PW91 gives the (10-11) t-tellurium surface (thickness t = 8.4 Å) a work function of 4.70 eV. In the lab, Te (P3121) shows a work function of 4.8 eV (approximate value).
PBE+D3(BJ) gives an isolated sheet of ScSbSTe2 (R3m) (3 monolayers) (remark: doubtful) a work function of 3.19 eV.
DFT-PBEsol gives a (001)-oriented surface of arsenopyrite (iron arsenide sulfide) (thickness t = 10.5 Å) (remark: doubtful) a work function of 4.87 eV.
DFT-PBE gives the (010) surface of Mg3ZnIn2 (P-62m) (19.9 Å film) a work function of 3.65 eV.
RPBE predicts that a (10-10) surface slab of Ti (titanium) (≈10 Å thick, Ti → Ta substitution at the outermost Ti sites) has a work function of 3.65 eV.
DFT-PBEsol gives the (11-20) rhombohedral elemental antimony surface (thickness t = 17.3 Å) a work function of 4.38 eV. In experiments on Sb (R-3m), the work function is 4.56 eV (approximate, photoelectric threshold).
r²SCAN+rVV10 gives the (010) surface of VW2CN2 (Amm2) (4.3 Å film) a work function of 4.40 eV.
DFT-r2SCAN predicts that the (100) LaIrSi3 surface (I4mm) (thickness t = 4.3 Å) has a work function of 4.18 eV.
revPBE gives a (100) film of HfTiSi2 (about 7 Å thick (on the ordered crystal's own axes), with Nb for the outermost Ti) a work function of 3.57 eV.
rev-vdW-DF2 gives an isolated sheet of NbSTe (R3m) (1 layer thick) (remark: doubtful) a work function of 5.08 eV.
DFT-PBEsol gives the (11-20) V2CSi surface (R-3m) (thickness t = 4.3 Å) a work function of 3.98 eV.
DFT-PBE gives the (001) surface of FeMoSi2 (P21) (4.7 Å film) a work function of 3.93 eV.
revPBE+D3(BJ) predicts that the (110) AgSe surface (F-43m) (thickness t = 10.5 Å) has a work function of 5.80 eV.
DFT (LDA) gives a (110) film of NiZn (about 12 Å thick, with Mn for the outermost Zn) a work function of 4.46 eV.
PBE+rVV10L predicts that the (100) TiMo surface (Cmmm) (thickness t = 11.1 Å) has a work function of 3.82 eV.
DFT-r2SCAN gives the (11-20) V2CAs MAX phase surface (thickness t = 6.1 Å) a work function of 4.57 eV.